First-principles data

CoPdGe (P-62m), on the lattice of IrPdGe
functional: DFT (LDA)
density of states within about 0.2 eV of the Fermi level: 1.160 states/eV per atom
spin polarisation near the Fermi level: -57.50 %
largest spin moment on one atom: 0.809 μB